Computed values

Task: estimate the RPBE ΔSCF on r2SCAN+rVV10 geometries result for a W atom (in Cl4W; bonded to 4 Cl, and to 3 Cu of the surface) of the adsorbed product of the step WCl5 → WCl4* + Cl* on bare Cu(100) slab (θ = 0.99 nm⁻²) (remark: not checked against measurements; may be in another magnetic state; the product may have lower forms; less sure for a transition metal in a compound).
Answer: core-level W 4f7/2 binding-energy shift (relative to W bonded to 6 F in gaseous WF6, after adding the adsorbate-free surface's work function) -9.24 eV

Q: What does r2SCAN ΔSCF on r2SCAN+rVV10 geometries give for a W atom (bonded to 5 Cl, and to 2 Si and 2 Ti of the surface) of intact adsorbed WCl5 on bare C54-TiSi2(001) (coverage 0.64 per nm²) (remark: not checked against measurements; the thin slab distorts; the surface is metastable, as it has a lower form; at best metastable, as a reacted form is lower; about the mean of a spin-split line; less sure for a transition metal in a compound)?
A: The core-level W 4f7/2 binding-energy shift (relative to W bonded to 6 F in gaseous WF6, after adding the adsorbate-free surface's work function) is -10.34 eV, the initial-state part of the W 4f7/2 shift (relative to W bonded to 6 F in gaseous WF6, after adding the adsorbate-free surface's work function) is -6.06 eV and the final-state (screening) part of the W 4f7/2 shift (relative to W bonded to 6 F in gaseous WF6, after adding the adsorbate-free surface's work function) is -4.28 eV.

Task: estimate the RPBE ΔSCF on r2SCAN+rVV10 geometries result for a W atom (in F5W; bonded to 5 F, and to 3 Pd of the surface) of the adsorbed product of the step WF6 → WF5* + F* on bare Pd(111) (coverage 0.95 per nm²) (remark: not checked against measurements; the product may have lower forms; less sure for a transition metal in a compound).
Answer: core-level W 4f7/2 binding-energy shift (relative to W bonded to 6 F in gaseous WF6, after adding the adsorbate-free surface's work function) -5.98 eV

Task: estimate the r2SCAN ΔSCF on r2SCAN+rVV10 geometries result for a W atom (bonded to O and 4 Cl, and to 2 Rh of the surface) of intact adsorbed WOCl4 on bare Rh(111) slab (θ = 1.01 nm⁻²) (remark: not checked against measurements; partly dissociated, with a bond stretched by over 18%; at best metastable, as a reacted form is lower; less sure for a transition metal in a compound).
Answer: core-level W 4f7/2 binding-energy shift (relative to W bonded to O and 4 Cl in gaseous WOCl4, after adding the adsorbate-free surface's work function) -4.67 eV, initial-state part of the W 4f7/2 shift (relative to W bonded to O and 4 Cl in gaseous WOCl4, after adding the adsorbate-free surface's work function) -1.45 eV and final-state (screening) part of the W 4f7/2 shift (relative to W bonded to O and 4 Cl in gaseous WOCl4, after adding the adsorbate-free surface's work function) -3.22 eV